Computed values

At the Stillinger-Weber (force field) level, cadmium zinc selenide (CdZn2Se3) (P3m1) shows a volume per atom of 24.3 Å³ per atom.
According to DFT (PBEsol), Mg3SiO (Imma) has a N(E) within ~0.4 eV of E_F of 0.114 states/eV per atom.
According to HSE06 hybrid DFT, the (11-20) surface of Sc2SnN (R-3m) (4.9 Å film) has a theoretical band gap of 0.00 eV.
At the DFT (PBEsol) level, a chromium-for-vanadium substitution in V2CS (P6_3/mmc) (1 in 16) shows a ΔE_sub of 1.21 eV.
At the r2SCAN meta-GGA level, an iron-for-cobalt substitution (site 1 of 2) in MoCo3 intermetallic (I4/mmm) (4.17% Fe) shows a N(E) within ~0.4 eV of E_F of 0.819 states/eV per atom, a spin polarization ratio near the Fermi energy of -25.74 %, a total spin magnetic moment of the cell of 19.04 μB and a maximum local spin moment of 2.661 μB.
At the r2SCAN+SOC level, an Y4SiGeS2(100) slab (I-4m2) (5.6 Å film) (remark: doubtful: it includes the strain energy of another functional's geometry) shows a surface energy γ of 0.78 J/m^2.
At the mBEEF level, a gallium-for-vanadium substitution in L12 VPt3 (1 in 8) shows a N(E) within ~0.4 eV of E_F of 0.795 states/eV per atom, a spin polarization ratio near the Fermi energy of 50.57 %, a total spin magnetic moment of the cell of 9.623 μB and a maximum local spin moment of 1.847 μB.
According to DFT-LDA, a neutral indium antisite on the cobalt site in Zr3Co2In3 intermetallic (P31m) (24-atom cell, from the pure elements) (remark: doubtful: it includes the strain energy of another functional's geometry) has an E_form of 0.34 eV.
At the DFT-LDA level, a neutral Al vacancy (site 3 of 3) in Ga3Al3P4Sb2 (Cm) (36-atom cell, from the pure elements) (remark: doubtful: it includes the strain energy of another functional's geometry) shows an E_form of 3.11 eV.
According to HSE06 hybrid DFT, a silicon-for-gallium substitution (5-fold site) in La2Pt4NiGa3 intermetallic (C222) (1 in 9) has a N(E) within ~0.4 eV of E_F of 0.407 states/eV per atom.
At the PET-OMat-S (machine-learned potential) level, niobium vanadium carbide (Nb2V2C3) (C2/m) shows a volume per atom of 11.6 Å³ per atom.
According to PET-OMat-S (machine-learned potential), Mn6Si3Ge (R3m) has a G_H of 80.82 GPa, a Hill-averaged Young's modulus of 204.9 GPa, a highest phonon frequency at q = 0 for the cell used in the calculation of 390.1 cm^-1, a formation energy referenced to the R-3m phases of Mn3Ge2 and Mn3Si2 of -0.654 meV/atom, a Poisson's ratio (Voigt–Reuss–Hill average) of 0.268 and a longitudinal sound speed in the polycrystalline material of 6.421 km s⁻¹.
According to rVV10, a neutral tin antisite on the platinum site (next to 3 S and 3 Se) in SnPt3S3Se5 (Pm) (24-atom cell) has a N(E) within ~0.4 eV of E_F of 0.184 states/eV per atom.
According to r2SCAN meta-GGA, a neutral palladium antisite on the lanthanum site in LaPdIn intermetallic (P31m) (27-atom cell, from the pure elements) has an E_form of 2.19 eV.
At the DFT (PBEsol) level, a neutral lanthanum antisite on the silver site in LaAg3Zn2 intermetallic (P6/mmm) (36-atom cell, from the pure elements) shows an E_form of 0.77 eV.
At the r2SCAN+SOC level, the (10-10) face of BaRh2In intermetallic (R-3m) (4.0 Å film) (remark: doubtful: it includes the strain energy of another functional's geometry) shows a surface energy γ of 1.04 J/m^2.
At the r2SCAN+SOC level, the (110) face of Ag7Cu3 intermetallic (P4/mmm) (8.1 Å film) (remark: doubtful: it includes the strain energy of another functional's geometry) shows a surface energy γ of 1.15 J/m^2.
According to HSE06 hybrid DFT, the (10-10) face of potassium rhodium selenide (KRhSe2) (P-3m1) (13.2 Å film) has an ionization potential (IP) of 4.38 eV.
At the r2SCAN meta-GGA level, a neutral nickel antisite on the cobalt site (next to 5 Co, 3 Ge, 3 Ni and 2 Si) in Co3NiSiGe (Pmn2_1) (24-atom cell) shows an average outward breathing displacement of the defect's nearest neighbours of 0.002 Å and a maximum host-atom displacement of 0.027 Å.
At the TM level, a neutral carbon interstitial defect in RuRhPt6 intermetallic (P4/mmm) (32-atom cell, from the pure elements) (remark: doubtful: it includes the strain energy of another functional's geometry) shows an E_form of 1.50 eV.
At the WC level, a neutral Cs vacancy in CsTlBr2 (R-3m) (28-atom cell, from the pure elements) (remark: doubtful: it includes the strain energy of another functional's geometry) shows an E_form of 4.55 eV.
According to r2SCAN meta-GGA, a cobalt-for-ruthenium substitution in ruthenium thallium fluoride (RuTlF6) (R-3) (1 in 4) has a theoretical largest gap near E_F of 1.032 eV and a theoretical ε(lowest unoccupied) − ε(highest occupied) of 0.049 eV.
At the PET-MAD-S 1.6+D3(BJ) (machine-learned potential) level, a 2D form of Sb6S4Te5 (Cm) (1 layer) shows a cleavage energy of 0.35 J/m^2.
At the DFT-LDA level, ZrSi3S8 (P-3m1) (remark: doubtful: it includes the strain energy of another functional's geometry) shows a formation energy per atom of -0.86 eV atom⁻¹.